First-principles data

Task: estimate the PBE+D3(BJ) result for trigonal Hf2ZrVSe8 (space group P-3m1, trigonal) (-1% (0001) biaxial strain).
Answer: net magnetic moment μ 0.09 μB/atom

Task: estimate the DFT-PBE result for an isolated sheet of Cr2S2Se (remark: doubtful).
Answer: net magnetic moment μ 1.20 μB/atom

Q: What does DFT-PBEsol give for orthorhombic Fe2MnPt3Ni2 (space group Pmmm, orthorhombic)?
A: The net magnetic moment μ is 1.47 μB/atom.

Task: estimate the DFT-PBEsol result for Mn2NiHgAl4 (space group Pmmm).
Answer: net magnetic moment μ 0.53 μB/atom

Q: What does DFT-PBEsol give for LaNd3Zr4O14 (space group R-3m) (-1.5% biaxial strain in the (11-20) plane)?
A: The net magnetic moment μ is 0.41 μB/atom.

Q: What does BLYP give for MnFePd3Ni3 (space group Pmmm) (at 3 GPa)?
A: The net magnetic moment μ is 1.18 μB/atom.

Task: estimate the DFT (r2SCAN) result for orthorhombic SnTiFe2H2 (space group Amm2, orthorhombic) (remark: doubtful).
Answer: net magnetic moment μ 0.46 μB/atom

Q: What does DFT (r2SCAN) give for Co3Cu3Al2 (space group R-3m)?
A: The net magnetic moment μ is 0.50 μB/atom.

Task: estimate the PBE+D3(BJ) result for YVSe4 (space group P-6m2).
Answer: net magnetic moment μ 0.17 μB/atom

Task: estimate the AM05 result for FeTaO2Se2 (space group P2/m) (+0.75% uniaxial strain along [001]).
Answer: net magnetic moment μ 0.00 μB/atom

Task: estimate the DFT-PBEsol result for MnRh2O4 (space group Fd-3m) (-2.4% biaxial strain in the (001) plane).
Answer: net magnetic moment μ 0.00 μB/atom

Task: estimate the DFT (r2SCAN) result for Nb5Mn5Si6 (space group P31m) (at 6 GPa).
Answer: net magnetic moment μ 0.85 μB/atom

Task: estimate the DFT (r2SCAN) result for monoclinic AlBiFe2O6 (space group C2/m, monoclinic) (same cell size and shape as ScBiFe2O6).
Answer: net magnetic moment μ 0.77 μB/atom

Task: estimate the hybrid DFT (HSE06) result for rhombohedral BiRuLa2O6 (space group R3, rhombohedral) (under 5 GPa).
Answer: net magnetic moment μ 0.10 μB/atom

Q: What does DFT-PBEsol give for B2 MnHg (remark: not the ground state)?
A: The net magnetic moment μ is 1.86 μB/atom.

Q: What does hybrid DFT (HSE06) give for an isolated sheet of SnGeRhVTe6 (biaxial in-plane strain ε = +1.2%)?
A: The net magnetic moment μ is 0.20 μB/atom.

Q: What does PBE+U give for monoclinic AgNiW2O8 (space group C2/c, monoclinic)?
A: The net magnetic moment μ is 0.18 μB/atom.

Q: What does DFT-PBE give for tetragonal Y5Mn4Rh11B4 (space group P4/mmm, tetragonal)?
A: The net magnetic moment μ is 0.46 μB/atom.

Task: estimate the PBE+U result for orthorhombic K2CrO3 (space group Cmce, orthorhombic).
Answer: net magnetic moment μ 0.00 μB/atom

Q: What does DFT (r2SCAN) give for monoclinic CdMnSeTe (space group Cm, monoclinic) (+0.75% uniaxial strain parallel to [100])?
A: The net magnetic moment μ is 0.00 μB/atom.

Q: What does DFT (LDA) give for cubic Co3CdN (space group Pm-3m, cubic) (in the ferromagnetic phase)?
A: The net magnetic moment μ is 0.46 μB/atom.

Q: What does DFT (r2SCAN) give for orthorhombic Mn4V2O13 (space group Fmmm, orthorhombic)?
A: The net magnetic moment μ is 0.63 μB/atom.

Q: What does revTPSS give for CaFeOS (space group Cmc21) (at 4 GPa)?
A: The net magnetic moment μ is 0.00 μB/atom.

Q: What does PW91 give for tetragonal GdLiAl3 (space group I4mm, tetragonal) (same cell size and shape as GdCuAl3)?
A: The net magnetic moment μ is 1.41 μB/atom.